Calculated properties

## La4Rh (space group I41/amd)
DFT (PBEsol) results
DOS near E_F (about ±0.4 eV): 1.265 states/eV per atom